Task: estimate the LDA result for Rb3TeF [Pm-3m] (+1% biaxial strain in the (001) plane).
Answer: volume per atom 31.1 Å³/atom

Task: estimate the r2SCAN result for YPd2Ga [P63/mmc] (at 9 GPa).
Answer: volume per atom 17.4 Å³/atom

Task: estimate the r2SCAN result for AlBP$_{2}$ [P3m1, #156].
Answer: volume per atom 16.0 Å³/atom

Task: estimate the PBE0 result for K2SrMgBi2 [P-4m2].
Answer: volume per atom 39.5 Å³/atom

Task: estimate the PBEsol result for the scandium indium oxide Sc$_{6}$In$_{2}$O [Fm$\bar{3}$m, #225].
Answer: volume per atom 19.4 Å³/atom

Q: What does r²SCAN+rVV10 give for r-BS [R-3m]?
A: The volume per atom is 13.7 Å³/atom.

Task: estimate the AM05 result for the strontium copper germanide SrCuGe$_{3}$ [I4mm, #107].
Answer: volume per atom 19.4 Å³/atom

Q: What does HSE06 give for the titanium niobium oxide TiNbO$_{4}$ [I$\bar{4}$m2, #119] (+2% uniaxial strain along [001])?
A: The volume per atom is 12.6 Å³/atom.

Q: What does PBEsol give for Ba2CdWO6 [I4/m, no. 87]?
A: The volume per atom is 14.4 Å³/atom.

Task: estimate the MACE-MPA-0+D3(BJ) (machine-learned potential) result for Al$_{2}$Ga$_{2}$GeAs$_{2}$Se [C2, #5].
Answer: volume per atom 23.1 Å³/atom

Q: What does MACE-MPA-0+D3(BJ) (machine-learned potential) give for BaZnOSe [P6$_{3}$mc, #186]?
A: The volume per atom is 23.0 Å³/atom.

Q: What does PBEsol give for the magnesium mercury telluride MgHg$_{2}$Te$_{3}$ [Imm2, #44] (at 6 GPa)?
A: The volume per atom is 30.4 Å³/atom.